{"compound": "orthorhombic intermetallic Nb₂Cr₆Sn", "space_group": "#71", "method": "r2SCAN", "average distance between Cr and its 14 nearest neighbours [angstrom]": 2.781}